Calculated properties

PET-OMat-S (machine-learned potential) run on Al₂Cu₃ (R3̄m, no. 166) finished: bulk modulus = 115 GPa
PET-MAD-S 1.6 (machine-learned potential) run on YVIr₂Sb₂ (Pmn2₁, no. 31) finished: bulk modulus = 125 GPa
PBEsol run on Pt₃PdNi₄ (P4mm, no. 99) finished: bulk modulus = 242 GPa
PET-OMat-S (machine-learned potential) run on W₅Ag₃ (C2/m, no. 12) finished: bulk modulus = 205 GPa